Computed values

When AuMoZr2 in Fm-3m, no. 225 (on the lattice of Ti2MoAu) is calculated with r2SCAN meta-GGA (remark: without LO-TO splitting), the maximum zone-center phonon frequency (no LO-TO splitting) is 242 cm^-1.